When Bi₂Pt₂ScBa (P3m1) (element: Pt) is calculated with r²SCAN, initial state alone, the site-averaged Pt 4f7/2 BE (initial-state approximation) is 70.57 eV and the maximum Pt 4f7/2 BE difference between sites (initial-state estimate) is 0.91 eV.

When PtBiTe (P2₁3) (element: Pt) is calculated with r²SCAN, initial state alone, the site-averaged Pt 4f7/2 BE (initial-state approximation) is 71.35 eV and the maximum Pt 4f7/2 BE difference between sites (initial-state estimate) is 0.00 eV.